{"compound": "Pt3Zn3Sb2", "space_group": "Pmm2", "method": "r²SCAN", "density of states N(E) averaged over approximately EF ± 0.2 eV [states/eV per atom]": 0.353}
{"compound": "tetragonal In3GaP2As2", "space_group": "P-4m2, No. 115", "method": "PBE", "lattice parameter a [Å]": 4.217, "unit cell dimension c [Å]": 11.95, "mass density [g cm⁻³]": 4.891, "mean nearest-neighbour distance [Å]": 2.559, "shortest P–neighbor distance in the first coordination shell [Å]": 2.582, "largest P–ligand distance in the first coordination shell [Å]": 2.583}
{"compound": "tetragonal Pb2ZrNbO6", "space_group": "P4/mmm, No. 123", "system": "[110] axis strained uniaxially by +1.5%", "method": "SevenNet-l3i5 (machine-learned potential)", "E(ε) − E(0) [meV atom⁻¹]": 1.364, "tension-positive uniaxial stress [GPa]": 2.028}
{"compound": "cubic perovskite strontium titanium trioxide", "system": "at 6 GPa", "method": "PW91", "remark": "doubtful", "directionally averaged hole effective mass (harmonic mean) [m0]": 1.096}
{"compound": "WReS2Te2", "space_group": "P-6m2", "method": "PBE+D3(BJ)", "mass density [g cm⁻³]": 9.577, "mean nearest-neighbour distance [Å]": 2.569, "lattice parameter a [Å]": 3.242, "unit cell dimension c [Å]": 13.13, "average W-site bond length (6 nearest neighbors) [Å]": 2.428}
{"compound": "anatase (titanium(IV) oxide)", "system": "[001] axis strained uniaxially by +1.2%", "method": "PBEsol", "lowest optical phonon frequency at Γ (imaginary shown as negative) [cm^-1]": 138.8}
{"compound": "trigonal Ga2AlP3", "space_group": "P3m1, No. 156", "system": "(11-20) biaxial strain, ε∥ = +1%, ε⊥ = 0", "method": "PBE", "mean nearest-neighbour distance [Å]": 2.395, "shortest Ga–neighbor distance in the first coordination shell [Å]": 2.396, "largest Ga–ligand distance in the first coordination shell [Å]": 2.411}
{"compound": "Cu3Ga3Se2STe3", "system": "2D sheet", "method": "PBEsol", "remark": "doubtful: the gap is so narrow that the bands may be crossed or inverted", "calculated electronic band gap [eV]": 0.10}
{"compound": "Fe2CrMoO8", "space_group": "C2/m", "method": "PBE+U", "lattice parameter a [Å]": 10.20, "lattice constant b [Å]": 9.523, "unit cell dimension c [Å]": 7.022, "cell angle beta (conventional cell) [degrees]": 104.7}
{"compound": "hexagonal MoPtS4", "space_group": "P-6m2, No. 187", "system": "[11-20] axis strained uniaxially by -1.6%", "method": "PBE", "density of states N(E) averaged over approximately EF ± 0.2 eV [states/eV per atom]": 0.553}
{"compound": "KYO2", "space_group": "R-3m", "method": "PBEsol", "lowest optical phonon frequency at Γ (imaginary shown as negative) [cm^-1]": 106.7}
{"compound": "Mg3B2S6", "space_group": "Pnnm", "method": "MACE-MPA-0 (machine-learned potential)", "incompressibility [GPa]": 59}